First-principles data

r²SCAN+D3(BJ) gives neutral Vac_Ga (site 5 of 8) in Ga8TeSe5S2 (Pm, #6) (32-site supercell) a mean outward relaxation of the nearest neighbours around the defect of -0.239 Å and a maximum change in position of a host atom of 1.268 Å.

DFT (r2SCAN) gives a neutral Cr-on-Ir antisite in CrIrAl2 (Fm-3m) (32-atom cell) a mean outward relaxation of the nearest neighbours around the defect of -0.043 Å and a maximum change in position of a host atom of 0.043 Å.

DFT (r2SCAN) gives neutral Vac_N (next to 3 Hf and 3 Mo) in HfMoN2 (P-6m2, #187) (32-site supercell) a mean outward relaxation of the nearest neighbours around the defect of -0.118 Å and a maximum change in position of a host atom of 0.200 Å.

DFT (r2SCAN) gives neutral Vac_S (site 5 of 5) in Mg3Cd3S5Te (Cm, #8) (36-site supercell) a mean outward relaxation of the nearest neighbours around the defect of -0.232 Å and a maximum change in position of a host atom of 0.613 Å.

DFT (r2SCAN) predicts that neutral W_Ta in TaW4Mo (P2_1/m, #11) (24-site supercell) has a mean outward relaxation of the nearest neighbours around the defect of -0.017 Å and a maximum change in position of a host atom of 0.023 Å.

DFT (r2SCAN) predicts that neutral La_Rh in La2Rh3Zn (R-3m, #166) (24-site supercell) has a mean outward relaxation of the nearest neighbours around the defect of 0.121 Å and a maximum change in position of a host atom of 0.380 Å.

DFT (r2SCAN) gives a neutral Zr-on-Ni antisite in ZrNiGe2 (P4/nmm) (32-atom cell) a mean outward relaxation of the nearest neighbours around the defect of 0.102 Å and a maximum change in position of a host atom of 0.266 Å.

DFT (r2SCAN) predicts that neutral Vac_Sn in TiNbZnSn (Pmmm, #47) (32-site supercell) has a mean outward relaxation of the nearest neighbours around the defect of -0.069 Å and a maximum change in position of a host atom of 0.084 Å.

DFT (r2SCAN) gives a neutral La-on-Zn antisite (site 1 of 3) in La2Ag3Zn4In (P-4m2) (30-atom cell) a mean outward relaxation of the nearest neighbours around the defect of 0.264 Å and a maximum change in position of a host atom of 0.270 Å.

DFT (r2SCAN) predicts that neutral Vac_Ag (10-fold site) in Ca5Ag3 (Fmmm, #69) (32-site supercell) has a mean outward relaxation of the nearest neighbours around the defect of 0.070 Å and a maximum change in position of a host atom of 0.090 Å.

DFT (r2SCAN) gives a neutral Cr vacancy (12-fold site) in MoCr2 (P63/mmc) (36-atom cell) a mean outward relaxation of the nearest neighbours around the defect of -0.063 Å and a maximum change in position of a host atom of 0.178 Å.

DFT (r2SCAN) gives neutral Vac_Hf (next to 6 N) in Hf4BN3 (Pm-3m, #221) (32-site supercell) a mean outward relaxation of the nearest neighbours around the defect of 0.126 Å and a maximum change in position of a host atom of 0.126 Å.

DFT (r2SCAN) predicts that neutral Vac_Co (next to 2 Co, 4 Fe, 4 Ni and 2 Pt) in Fe2Co2PtNi3 (Pmm2, #25) (32-site supercell) has a mean outward relaxation of the nearest neighbours around the defect of -0.023 Å and a maximum change in position of a host atom of 0.076 Å.

DFT (r2SCAN) gives neutral Vac_Cr in YCr4Cu3O12 (Im-3, #204) (40-site supercell) (remark: doubtful) a mean outward relaxation of the nearest neighbours around the defect of 0.187 Å and a maximum change in position of a host atom of 0.221 Å.

DFT (r2SCAN) predicts that a neutral Ga vacancy in MgPd2Ga (P4/mmm) (32-atom cell) has a mean outward relaxation of the nearest neighbours around the defect of 0.018 Å and a maximum change in position of a host atom of 0.118 Å.

DFT (r2SCAN) gives a neutral Ga-on-Al antisite (next to 4 Ag, 7 Al and 1 Ga) in Ag2GaAl6 (C2/m) (27-atom cell) a mean outward relaxation of the nearest neighbours around the defect of 0.012 Å and a maximum change in position of a host atom of 0.071 Å.

DFT (r2SCAN) predicts that a neutral O vacancy (4-fold site) in MgCoCuO4 (Imma) (28-atom cell) has a mean outward relaxation of the nearest neighbours around the defect of 0.054 Å and a maximum change in position of a host atom of 0.169 Å.

DFT (r2SCAN) gives neutral Vac_Ru in La2RuSi (R3m, #160) (28-site supercell) a mean outward relaxation of the nearest neighbours around the defect of 0.065 Å and a maximum change in position of a host atom of 0.201 Å.

DFT (r2SCAN) predicts that neutral Vac_Cu (site 1 of 2) in PtNiCu2 (I-4m2, #119) (32-site supercell) has a mean outward relaxation of the nearest neighbours around the defect of -0.030 Å and a maximum change in position of a host atom of 0.062 Å.

DFT (r2SCAN) gives neutral Vac_N (site 2 of 7) in YSc5InN7 (Cm, #8) (28-site supercell) a mean outward relaxation of the nearest neighbours around the defect of 0.075 Å and a maximum change in position of a host atom of 0.166 Å.

hybrid DFT (HSE06) gives neutral Vac_Al (site 1 of 4) in BaAl4Se7 (Pc, #7) (24-site supercell) a mean outward relaxation of the nearest neighbours around the defect of -0.332 Å and a maximum change in position of a host atom of 1.284 Å.

DFT (r2SCAN) gives neutral Vac_Pd in LaPdAuAg (R3m, #160) (32-site supercell) a mean outward relaxation of the nearest neighbours around the defect of -0.005 Å and a maximum change in position of a host atom of 0.119 Å.

DFT (r2SCAN) gives neutral Vac_Ru in RuAg2Zn5 (Fmmm, #69) (32-site supercell) a mean outward relaxation of the nearest neighbours around the defect of -0.008 Å and a maximum change in position of a host atom of 0.113 Å.

DFT (r2SCAN) predicts that neutral Vac_Y in Y2TiPd9 (P4/mmm, #123) (24-site supercell) has a mean outward relaxation of the nearest neighbours around the defect of -0.052 Å and a maximum change in position of a host atom of 0.171 Å.